Calculated properties

tetragonal CsKHCl (space group #99), +2.4% [001] uniaxial strain
functional: r2SCAN meta-GGA
effective mass of electrons: 0.95 m_e

La5Si3 (space group P63/mcm)
functional: DFT (PBEsol)
formation enthalpy: -0.6 eV atom⁻¹

Ba2ZrPbO6 (space group P4/mmm), +1.5% uniaxial strain along [001]
functional: DFT (PBEsol)
effective mass of electrons: 0.19 m_e

orthorhombic NaFe2AgF7 (space group #74)
functional: PBE+U
total magnetic moment per atom: 0.8 Bohr magnetons per atom